GGA-PBE predicts that CdMgO6Zn4 [#156] has a ΔE_f of -1.54 eV atom⁻¹.
GGA-PBEsol predicts that Ge substituting for P (site 1 of 2) in a sheet of Zr2P2ClBr (under -2% of biaxial strain in its plane, 12.5% Ge) has a thickness t measured between outermost atomic centres of 7.701 Å, a ⟨d⟩ from the doped site to its 7 NNs of 2.604 Å and a relative change in area per atom of 0.000 %.